Formula & System & Method & Remark & Desorption energy of the volatile etch product [eV] \\
\hline
amorphous AlF3 & reaction Al(CO)2* + 3 F* → Al vacancy + AlF3(CO)2(g) at a top Al atom (originally bonded to 5 F), 1.39 nm² cell & HSE06-D3(BJ)//r2SCAN+rVV10 & not checked against measurements; a state may be metastable; one site of one small amorphous model & 2.78 \\